Computed values

Co2RhHf3 (No. 123) / MVS / mean density of states in a window of roughly ±0.4 eV centred on EF: 0.634 states/eV per atom / degree of spin polarisation around EF: 32.28 %
NiAs-type ScTe (P63/mmc) / TM / mean density of states in a window of roughly ±0.4 eV centred on EF: 0.780 states/eV per atom
Sn4Ni2Ca3 (No. 12) / r2SCAN+rVV10 / mean density of states in a window of roughly ±0.4 eV centred on EF: 0.503 states/eV per atom
ZnPd14Sc (No. 123) / HSE06 / mean density of states in a window of roughly ±0.4 eV centred on EF: 0.725 states/eV per atom / arithmetic mean of the Voigt and Reuss shear moduli: 37.08 GPa / Young's modulus E in the Hill approximation: 103.5 GPa / second-order elastic constant C11: 242.2 GPa / second-order elastic constant C12: 101.2 GPa / second-order elastic constant C13: 153.9 GPa
SnLa5Ge2 (No. 69), neutral point defect V(Ge), 32-atom cell / HSE06 / mean density of states in a window of roughly ±0.4 eV centred on EF: 0.952 states/eV per atom
Zn3AuPd2 (No. 123), point defect Ag(Pd), 12.5% Ag / PBEsol / mean density of states in a window of roughly ±0.4 eV centred on EF: 0.309 states/eV per atom
Yb3Pd4 (R-3) / r²SCAN (remark: doubtful) / mean density of states in a window of roughly ±0.4 eV centred on EF: 6.902 states/eV per atom
CrTa2Ba3O9 (No. 164) / PBEsol / mean density of states in a window of roughly ±0.4 eV centred on EF: 0.132 states/eV per atom / degree of spin polarisation around EF: -78.51 % / largest on-site spin moment: 2.049 μB
Si4C3Sn (No. 160), neutral point defect V(Si) (next to 1 C), 32-atom cell / MVS / mean density of states in a window of roughly ±0.4 eV centred on EF: 0.122 states/eV per atom
ordered Hf0.625Zr0.375C (No. 156), neutral point defect V(C) (site 8 of 8), 48-atom cell / HSEsol / mean density of states in a window of roughly ±0.4 eV centred on EF: 0.194 states/eV per atom
ordered W0.375Mo0.625 (No. 25), point defect Nb(Mo) (site 3 of 5), 1 in 20 / SOGGA / mean density of states in a window of roughly ±0.4 eV centred on EF: 0.555 states/eV per atom
WPdP2 (No. 194) / HSE06 / mean density of states in a window of roughly ±0.4 eV centred on EF: 0.177 states/eV per atom
Al7Ni2Co5 (No. 2), neutral point defect Al(Co) (site 1 of 3), 28-atom cell / HSE06 / mean density of states in a window of roughly ±0.4 eV centred on EF: 0.209 states/eV per atom / degree of spin polarisation around EF: 8.33 % / total spin moment ms of the cell: 8.974 μB / largest on-site spin moment: 1.285 μB
Y8GeP3Te4 (R-3m), neutral Y interstitial, 32-atom cell / r²SCAN / mean density of states in a window of roughly ±0.4 eV centred on EF: 0.403 states/eV per atom
Pt2Si3 (P63/mmc), Ni substituting for Pt, 1 in 16 / HSE06 / mean density of states in a window of roughly ±0.4 eV centred on EF: 0.229 states/eV per atom
Rh4YLa2Sb3 (No. 115), neutral point defect Rh(Sb) (5-fold site), 30-atom cell / HSE06 / mean density of states in a window of roughly ±0.4 eV centred on EF: 0.481 states/eV per atom